Calculated properties

one Hf atom on free-standing monolayer 1T-PtSe2 with two Se vacancies, one in each face and as close as they can be, at the transition state for passing through by r²SCAN+rVV10 -> distortion energy of the sheet 3.41 eV
gallium zinc oxide (amorphous, 1 Ga per 2 Zn), Zn atom (bonded to 5 O; 2.57 Å from the defect) at interstitial H (charge -1; as a hydroxyl; nearest metals Ga at 2.4 Å, Zn at 2.5 Å, Zn at 2.5 Å, Zn at 2.6 Å and Zn at 3.0 Å) by HSE06 on r²SCAN geometries (remark: such values missed their lab check; a learned potential made the glass; it may ionize in a larger cell; metals trap two of the electrons, and in HSE06 such forms are almost never as stable as charge +1) -> ⁶⁷Zn quadrupolar coupling constant C_Q 24.0 MHz
amorphous In-Zn oxide (In:Zn = 1:1), Zn atom (neighbours O at 1.89, 1.96, 2.05 and 2.11 Å; H at 1.77 Å; nearest metal In at 3.01 Å; 1.77 Å from the defect) at an O vacancy holding two H (charge +1; as two H on metals; the missing O was bonded to 2 In and 1 Zn; nearest metals Zn at 1.8 Å, In at 2.1 Å, In at 2.2 Å, In at 3.2 Å and In at 3.4 Å) by DFT (r2SCAN) (remark: a learned potential made the glass; the structure isn't a minimum in HSE06; this form is never the stable one in HSE06) -> atomic s spin population ρs in the PAW sphere -0.009 electrons, on-site p spin magnetisation within the PAW radius -0.005 electrons, d-orbital spin population in the atom's PAW sphere 0.086 electrons
reaction cod* → cyclo[CH2CH2CHCHCH2CHCHCH]* + H* on Rh(111), cod: 1,5-cyclooctadiene by rev-vdW-DF2 (remark: not checked against measurements) -> reaction energy relative to isolated adsorbed species, without coadsorbate interactions -0.63 eV
HfZrO4 (space group Pc), Pt on Hf's site, net spin 1 μB at charge -1 and 0 μB at charge -2, in a metastable form at charge -2 by HISS (remark: one vibration describes it poorly; such values missed their lab check) -> Huang–Rhys factor for lattice relaxation after the charge-state change -2 → -1, evaluated in charge state -1 44, energy of the effective phonon mode at charge -1, 1D configuration coordinate for the -1/-2 transition 31 meV, Huang–Rhys factor for lattice relaxation after the charge-state change -1 → -2, evaluated in charge state -2 46, energy of the effective phonon mode at charge -2, 1D configuration coordinate for the -1/-2 transition 30 meV, luminescence band width at 0 K for capture of an electron by the defect with charge -1 0.54 eV
dried a-SiO2 with strained, exposed Si atoms and 1.4 free OH groups per nm², surface O atom (bonded to Si, and to Zr of the adsorbate; 0.6 Å below the adsorbate-free surface's top heavy atom) beside reacted ZrCp(NMe2)3 (split into C9H17N2Zr (on O) and C2H6N (on Si)), surface concentration Γ = 0.69 nm⁻² by r²SCAN ΔSCF on r²SCAN+rVV10 geometries (remark: its lab check passed, but had no case like this; one small patch, and a learned potential made the glass; the surface is metastable, as it has a lower form; other products may be lower) -> O 1s XPS peak position on a binding-energy scale zeroed at the adsorbate-free surface's vacuum level and calibrated with one measured line 536.12 eV, O 1s binding energy shift relative to the substrate peak -2.05 eV, initial-state contribution to the substrate-referenced oxygen 1s binding-energy shift -1.20 eV, O 1s final-state shift vs. the substrate line -0.85 eV
Ge (Fd-3m) with Sb on 0.781% of the Ge sites (3.4×10²⁰ cm⁻³), periodic array of neutral dopants, at the undoped r2SCAN lattice, no spin-orbit coupling, conduction band edge taken at L by LAK on r²SCAN geometries (remark: the same calculation in HSE06 missed its lab check) -> Moss–Burstein shift from rigid-band filling of the pure host to the same electron concentration 0.260 eV, m*_opt (undoped host, rigid bands, same electron concentration) 0.158 m_e, unscreened Drude plasma frequency of the pure host with equivalent rigid-band electron doping 1.72 eV
β-Si3N4(0001) with 6.0 NH2 and 6.0 NH per nm², band of the symmetric N-H stretch of weakly hydrogen-bonded NH2 bonded to Si (one mode per cell) at the reacting site after the step N-H* + SiMe3Cl → N-SiMe3* + HCl, 1.5 nm² cell by r²SCAN+rVV10 (remark: such values missed their lab check in r2SCAN+rVV10; the product may have lower forms; rough for a hydrogen-bonded group) -> anharmonic wavenumber ν̃_anh (Morse approximation) 3356 cm-1
reaction MoH(Cp)* → MoH* + (Cp)* on Si-terminated Mo3Si(110) by r²SCAN+rVV10//rev-vdW-DF2 (remark: the same calculation in rev-vdW-DF2 missed its lab check) -> activation energy (Ea) relative to the adsorbed reactant state 2.63 eV
intermetallic LaAu (space group Cmcm), at the r2SCAN equilibrium geometry, lattice constants ordered a < c < b by PBEsol + Boltzmann transport with a constant mean free path (remark: not checked against measurements) -> orbital magnetoresistance with the field perpendicular to the current (three-axis average, field × mean free path = 100 T nm) 1.7 %, orbital magnetoresistance with the field perpendicular to the current (three-axis average, field × mean free path = 1000 T nm) 45 %, longitudinal orbital magnetoresistance Δρ/ρ at Bℓ = 100 T nm, averaged over three axes 0.83 %, longitudinal orbital magnetoresistance Δρ/ρ at Bℓ = 1000 T nm, averaged over three axes 19 %
amorphous In-Ga-Zn oxide (In:Ga:Zn = 1:3:6), O atom (neighbours Ga at 1.92 Å (which has 4 O), Zn at 1.99 Å (4 O), Zn at 2.01 Å (4 O), Zn at 2.07 Å (4 O); 2.55 Å from the defect) at an O vacancy (charge +2; the missing O was bonded to 4 Zn; nearest metals Zn at 2.2 Å, Zn at 2.3 Å, Zn at 2.5 Å, Zn at 2.6 Å and Zn at 2.7 Å), 1 eV broadening, energy scale calibrated to ZnO's measured peak by LAK with a full core hole on r²SCAN geometries (remark: such values missed their lab check; a learned potential made the glass) -> O K-edge XANES onset energy at σ = 0.25 Mb 532.03 eV, O K-edge XAS intensity-weighted average energy (IWAE, 528–548 eV) 538.52 eV, oxygen K-edge absorption peak energy (1st of 3 peaks) 534.9 eV, energy of the 2nd of 3 maxima in the oxygen K-edge X-ray absorption spectrum 537.6 eV, O K-edge XAS peak energy E_peak (3rd of 3) 542.8 eV
amorphous InGaZnO4 generated with a cooling rate of 270 K/ps, O atom (bonded to 1 In and 3 Zn; 2.84 Å from the defect) at an O vacancy holding one H (charge +1; as H on metal; the missing O was bonded to 1 In, 1 Ga and 2 Zn; nearest metals Zn at 1.6 Å, In at 2.2 Å, Zn at 2.6 Å, Ga at 3.1 Å and In at 3.4 Å) by DFT (r2SCAN) (remark: not checked against measurements; a learned potential made the glass; includes a lasting rearrangement of the glass; without the cell's charged background, about 0.2 eV higher per unit of positive charge; with the core hole its sign may differ) -> O 1s binding energy shift in the initial-state approximation, relative to the O mean in the pristine film 0.19 eV, O 1s binding energy shift without final-state effects, relative to the same atom in the absence of the defect 0.24 eV
monolayer MoS2 with 2.9 H per nm² adsorbed, removal of one surface atom as SH(g), periodic surface cell, 1.40 nm² in area by rev-vdW-DF2//r²SCAN+rVV10 (remark: not checked against measurements; an upper bound) -> ΔE_rem (minimum over sites found, any ligands supplied by the surface) -0.14 eV
zinc-blende BP (space group F-43m), Sn substitutional on P (SnP) by DD-RSH-CAM (remark: a further charge may be stable; this method missed its lab check) -> max. stable charge state q 0.00 e, q_min (lowest stable charge state) -1 e
hydroxylated m-HfO2(-111) with terminal and bridging OH coverages of 2.3 and 2.3 nm⁻², surface Hf atom (bonded to 6 O, and to Cl of the adsorbate; 1.8 Å below the adsorbate-free surface's top heavy atom; one of 3 alike) beside reacted HfCl4 (split into Cl3Hf (on Hf and O) and Cl (on Hf)), surface concentration Γ = 0.76 nm⁻² by HSE06 ΔSCF on r²SCAN+rVV10 geometries (remark: its lab check passed, but had no case like this; other products may be lower; less sure for a transition metal in a compound) -> Hf 4f7/2 binding energy shift relative to the substrate peak 0.11 eV
glassy As2Se3, reaction As-Se + H2O → As-OH + H-Se of one molecule with one As-Se bond, lowest of all such bonds tested by rev-vdW-DF2 on r²SCAN+rVV10 geometries (remark: barely checked against measurements; a learned potential made the glass; probably about 0.2 eV too low, to judge by coupled cluster on molecules; the molecule may have easier ways to react; includes a lasting rearrangement of the glass) -> energy of the transition state with respect to the separated reactants (free molecule and glass) 0.55 eV
Al(N(CH3)2)3I(ad) → Al(N(CH3)2)3(ad) + I(ad) on Al3Ti(110) (Al-terminated) by harmonic transition-state theory on rev-vdW-DF2 (remark: this method missed its lab check on barriers) -> lg(k_fwd/s⁻¹) at 200 °C 6.9, lg(k_fwd/s⁻¹) at 300 °C 8.1, lg(k_fwd/s⁻¹) at 400 °C 9.0, log10 of the reverse rate coefficient in s⁻¹ per surface site at 300 °C, for unit coverages of the reacting species 2.5
product-side complex on the gas-phase silylation pathway from WBr5 + SiH4 to W(SiH3)Br4 + HBr, multiplicity: doublet by PBE0-D3(BJ)//ωB97X-D3(BJ) (remark: not checked against measurements; strong spin-orbit coupling is left out) -> relative enthalpy ΔH at 298 K (isolated reactants taken as zero) 37.0 kJ/mol
the reaction Al(Me-amd)I* → AlI* + Me-amd* on θ-CuAl2(001), Me-amd: N,N'-dimethylacetamidinate by non-spin-polarized r²SCAN+rVV10//rev-vdW-DF2 in VASP (remark: the same calculation in rev-vdW-DF2 missed its lab check; these minima needn't be the lowest) -> activation barrier of the forward step, referenced to the local minimum just before the saddle point 0.070 eV, ETS − E(local minimum just after the TS) 0.349 eV
a-SiC:H (42 at.% H, Si40C44H60), reaction Si-H + H2O → Si-OH + H2 of one molecule with one Si-H bond, at one typical bond of length 1.48 Å, where the Si under attack is bound to H at 1.48 Å and three C at 1.85, 1.87 and 1.89 Å, and the departing H to 1 Si by r²SCAN on r²SCAN+rVV10 geometries (remark: barely checked against measurements; the glass is a bond-switching model; probably about 0.2 eV too low, to judge by coupled cluster on molecules) -> energy of the transition state with respect to the separated reactants (free molecule and glass) 2.10 eV, Ea (from the molecule's lowest state next to the bond) 2.25 eV
a-In–Ga–Zn–O with cation ratio In:Ga:Zn = 1:3:2, O atom (bonded to 2 Ga and 1 Zn; 3.04 Å from the defect) at interstitial H (charge -1; as a hydroxyl; nearest metals Ga at 2.4 Å, Zn at 2.6 Å, In at 2.9 Å, Zn at 3.0 Å and Zn at 3.0 Å) by LAK on r²SCAN geometries (remark: such values missed their lab check; a learned potential made the glass; metals trap two of the electrons, and in HSE06 such forms are almost never as stable as charge +1; includes a lasting rearrangement of the glass) -> C_Q (e²qQ/h) of ¹⁷O 3.91 MHz
amorphous Al2O3 with 7.2 OH per nm², C atom (bonded to H and 2 C; one of 5 alike) of intact adsorbed aniline, coverage 0.90 per nm² by HSE06 ΔSCF on r²SCAN+rVV10 geometries (remark: not checked against measurements; one small patch, and a learned potential made the glass; the surface is metastable, as it has a lower form) -> core-level C 1s binding-energy shift (relative to C bonded to H and 2 C in gaseous aniline, 1.39 and 1.40 Å from its heavy neighbours) 0.35 eV
elementary step AlH3(N(CH3)3)* → AlH2(N(CH3)3)* + H* over the Cu(111) slab by optB88-vdW//rev-vdW-DF2 (remark: the same calculation in rev-vdW-DF2 missed its lab check; it probably has a faster way to split) -> activation energy (Ea) relative to the adsorbed reactant state 0.11 eV, TS energy vs. gas-phase reactant -1.40 eV
asymmetric 45.0° grain boundary (4 -4 1)/(-1 -14 10) (Σ99) in CsCl-type RuAl by PBEsol + Landauer transport (remark: the same calculation in r2SCAN missed its lab check on pure metals' clean boundaries) -> Sharvin-corrected specific resistance 1.34 fΩ m², 1 − T̄ for electrons incident from the (4 -4 1) grain (T̄ = mean transmission probability) 64.7 %, 1 − T̄ for electrons incident from the (-1 -14 10) grain (T̄ = mean transmission probability) 64.4 %, G/A (Landauer) 0.4835 ×10¹⁵ S/m²